First-principles data

DFT (PBE) predicts that Mo$_{3}$VSTe$_{7}$ (space group P3m1) (remark: doubtful: it includes the strain energy of another functional's geometry) has a ΔE$_{f}$ of -0.31 eV/atom.
SCAN gives TaHfSi$_{4}$ (space group F222) (remark: doubtful: it includes the strain energy of another functional's geometry) a ΔE$_{f}$ of -0.42 eV/atom.
DFT (r2SCAN) gives palladium diphosphide (space group C2/c) (remark: doubtful: it includes the strain energy of another functional's geometry) a ΔE$_{f}$ of -0.50 eV/atom.
DFT-LDA gives Sc2GaN3 (space group P-3m1) a ΔE$_{f}$ of -1.70 eV/atom.
MACE-MPA-0 (machine-learned potential) predicts that TaBiSr$_{2}$O$_{6}$ (space group Amm2) has a ΔE$_{f}$ of -2.61 eV/atom.
DFT (PBEsol) gives ordered Mg$_{0.5}$Cd$_{0.25}$Zn$_{0.25}$S (space group Pm) (remark: doubtful: it includes the strain energy of another functional's geometry) a ΔE$_{f}$ of -1.06 eV/atom.
PBE+U gives VCsO$_{2}$F$_{2}$ (space group Pnma) a ΔE$_{f}$ of -2.74 eV/atom.
DFT (r2SCAN) gives La$_{2}$MgO$_{4}$ (space group I4/mmm) a ΔE$_{f}$ of -3.51 eV/atom.